Calculated properties

Task: estimate the r2SCAN meta-GGA result for Ga2MgPd (Cmcm).
Answer: average Bader charge of Mg 1.60 e, average Bader charge of Pd -1.48 e and average Bader charge of Ga -0.06 e

Q: What does HSE06 hybrid DFT give for Tl2Cu3PdF12 (C2)?
A: The calculated smallest direct band-gap energy Eg,dir is 3.14 eV and the calculated band gap in the presence of spin-orbit coupling is 3.12 eV.

Q: What does r2SCAN+rVV10 give for NPtSbSr2 (P4/mmm)?
A: The imaginary part of the interband dielectric function at 0.5 eV is 3.9, the imaginary part of the interband dielectric function at 0.75 eV is 4.9, the imaginary part of the interband dielectric function at 1 eV is 4.5, the imaginary part of the interband dielectric function at 1.25 eV is 5.0, the imaginary part of the interband dielectric function at 1.5 eV is 3.9 and the imaginary part of the interband dielectric function at 2 eV is 4.1.

Q: What does r2SCAN meta-GGA give for the 99Ru Mössbauer spectrum of FeRu (P4/mmm)?
A: The asymmetry parameter η of the Ru EFG tensor is 0.00.

Task: estimate the r2SCAN meta-GGA result for GaMn2O7Sr2Y (Ima2).
Answer: Néel transition temperature 217 K, mean-field ordering temperature 392 K, ΘCW -494 K, energy width of the spin-wave spectrum 40 meV, maximum magnon propagation speed 15 km/s and min. magnon speed 8.5 km/s

Task: estimate the r2SCAN+U shifted to the HSE06 gap result for Li2MnSiO4(CO3) (P21/m).
Answer: n (λ = 589 nm, E at 16° to a) 1.85, refractive index for 589 nm light polarised parallel to the b-axis 1.86 and RI at 589 nm (12° from the c axis) 2.03

Q: What does r2SCAN+U give for Cl6CsNaNp (P-31c)?
A: The main component Vzz of the EFG tensor at Cs is -3.85 ×10²¹ V/m², the asymmetry parameter η of the Cs EFG tensor is 0.00, the abs(CQ) for Cs is 0.320 MHz, the highest nuclear quadrupole resonance frequency of cesium is 0.068 MHz, the main component Vzz of the EFG tensor at Na is 0.127 ×10²¹ V/m² and the asymmetry parameter η of the Na EFG tensor is 0.00.

Q: What does r2SCAN meta-GGA give for CuIn3Ir2Mg3 (P-62m)?
A: The calculated band gap in the presence of spin-orbit coupling is 0.00 eV.

Task: estimate the r2SCAN meta-GGA result for Ca2ScO3 (Immm).
Answer: formation energy per atom -3.13 eV per atom

Task: estimate the r2SCAN meta-GGA result for AuO3Sr2 (Immm).
Answer: elastic modulus c44 64.7 GPa, elastic modulus c55 29.5 GPa and elastic modulus c66 18.9 GPa

Task: estimate the r2SCAN meta-GGA result for La3Mg3Ga8 (Immm).
Answer: intraband plasma frequency 3.05 eV, r.m.s. Fermi speed 4.54 ×10⁵ m/s, ρλ 26.0 ×10⁻¹⁶ Ω m², minimum plasma frequency 2.77 eV, largest principal value of ωp 3.36 eV and product of resistivity and electron mean free path along the most favourable axis 20.1 ×10⁻¹⁶ Ω m²

Task: estimate the r2SCAN meta-GGA result for Cu2Ge2LaMg2 (R-3m).
Answer: imaginary part of the interband dielectric function at 0.5 eV 3.8, imaginary part of the interband dielectric function at 0.75 eV 6.4, imaginary part of the interband dielectric function at 1 eV 16, imaginary part of the interband dielectric function at 1.25 eV 17, imaginary part of the interband dielectric function at 1.5 eV 22 and imaginary part of the interband dielectric function at 2 eV 15

Q: What does r2SCAN shifted to the HSE06 gap give for BaO6Os2 (P-31m)?
A: The calculated blueshift of the absorption onset from the bandgap is 0.36 eV, the direct optical absorption onset E_onset at 10 μm⁻¹ is 2.69 eV, the 589 nm absorption coefficient due to k-conserving transitions is 0.00 per μm and the photovoltaic efficiency limit of a 0.5 μm film from direct optical transitions is 11.3 %.

Task: estimate the r2SCAN+rVV10 result for Ag5Ba2LaSe6 (C2/m).
Answer: electron density-of-states effective mass 1.1 m_0, NC (300 K) 2.9e+19 per cm³, E_CB2 − E_CB1 0.51 eV, hole mass 0.87 m_0, effective hole mass for density of states calculations 0.98 m_0 and VB effective density of states at 300 K 2.4e+19 per cm³

Task: estimate the r2SCAN meta-GGA result for Ca6O15Rh5 (R32).
Answer: electron occupation of the 4d subshell per rhodium atom 7.1, band center ε_4d − E_VBM of occupied Rh states -3.52 eV, electron occupation of the 2p subshell per oxygen atom 5.0 and band center ε_2p − E_VBM of occupied O states -3.84 eV

Task: estimate the r2SCAN+rVV10 result for Ca3SnSe4 (Cmmm).
Answer: bulk modulus K 54 GPa

Q: What does r2SCAN meta-GGA give for Y3RhPd (P-1)?
A: The elastic modulus c44 is 21.5 GPa, the elastic modulus c55 is 31.6 GPa, the elastic modulus c66 is 30.3 GPa, the elastic modulus c14 is 1.2 GPa, the elastic modulus c15 is -2.0 GPa and the elastic modulus c16 is -5.2 GPa.

Q: What does r2SCAN meta-GGA give for Ca2O7Ta2 (Cmc2_1)?
A: The average Bader charge of Ca is 1.64 e, the average Bader charge of Ta is 3.01 e and the average Bader charge of O is -1.33 e.

Task: estimate the r2SCAN meta-GGA result for Mg2ScSn2 (Cmcm).
Answer: intraband plasma frequency 4.25 eV, r.m.s. Fermi speed 7.00 ×10⁵ m/s, ρλ 20.3 ×10⁻¹⁶ Ω m², minimum plasma frequency 3.53 eV, largest principal value of ωp 4.75 eV and product of resistivity and electron mean free path along the most favourable axis 17.3 ×10⁻¹⁶ Ω m²

Task: estimate the r2SCAN meta-GGA result for CrO5Se (P-1).
Answer: elastic modulus c44 79.0 GPa, elastic modulus c55 82.6 GPa, elastic modulus c66 53.1 GPa, elastic modulus c14 15.6 GPa, elastic modulus c15 1.1 GPa and elastic modulus c16 40.3 GPa

Q: What does r2SCAN meta-GGA give for Ca4Mg3Ga (P4/mmm)?
A: The elastic modulus c11 is 43.5 GPa, the elastic modulus c12 is 19.8 GPa, the elastic modulus c13 is 26.1 GPa, the elastic modulus c33 is 34.2 GPa, the elastic modulus c44 is 33.7 GPa and the elastic modulus c66 is 24.7 GPa.

Q: What does r2SCAN meta-GGA give for AlPd4SnY2 (P-3m1)?
A: The main component Vzz of the EFG tensor at Sn is 14.0 ×10²¹ V/m² and the asymmetry parameter η of the Sn EFG tensor is 0.00.

Task: estimate the r2SCAN meta-GGA result for PrPdSn (P-62m).
Answer: mean ε2 over 800–2500 nm (interband only, no Drude term) 27

Task: estimate the r2SCAN meta-GGA result for Ti6AuBi2 (P-62m).
Answer: DOS at EF with SOC 0.82 per eV per atom

Q: What does r2SCAN meta-GGA give for Al6BaPt4 (P-6m2)?
A: The Fermi-level DOS projected onto Ba 5d orbitals (per eV per Ba atom) is 0.35, the Fermi-level DOS projected onto Pt 5d orbitals (per eV per Pt atom) is 0.18 and the Fermi-level DOS projected onto Al 3p orbitals (per eV per Al atom) is 0.31.

Task: estimate the r2SCAN meta-GGA result for AuNbTa (P2_1/m).
Answer: volume 17.6 Å3/atom

Q: What does r2SCAN+rVV10 give for Rb3K3PbI8 (R-3m)?
A: The electron occupation of the 6p subshell per lead atom is 1.6, the electron occupation of the 5p subshell per iodine atom is 5.6 and the band center ε_5p − E_VBM of occupied I states is -0.91 eV.

Task: estimate the r2SCAN+rVV10 result for Sb2Se4Sr (Cmcm).
Answer: electron effective mass along a 0.13 m_0, electron effective mass me* along the b direction 0.15 m_0 and electron effective mass me* along the c direction 0.44 m_0

Task: estimate the r2SCAN meta-GGA result for Al2CoNb (P4/mmm).
Answer: imaginary part of the interband dielectric function at 3 eV 17 and imaginary part of the interband dielectric function at 5 eV 8.2

Task: estimate the r2SCAN+rVV10 result for CsMnInTe3 (C2/c).
Answer: electron occupation of the 5p subshell per cesium atom 6.0, band center ε_5p − E_VBM of occupied Cs states -8.31 eV, electron occupation of the 3d subshell per manganese atom 5.4, band center ε_3d − E_VBM of occupied Mn states -2.60 eV, electron occupation of the 5s subshell per indium atom 1.1 and band center ε_5s − E_VBM of occupied In states -5.58 eV

Task: estimate the HSE06 hybrid DFT result for Cl6CoIrK (C2).
Answer: calculated bandgap 3.49 eV

Q: What does HSE06 hybrid DFT give for CoCr4GaS8 (F-43m)?
A: The calculated bandgap is 0.80 eV.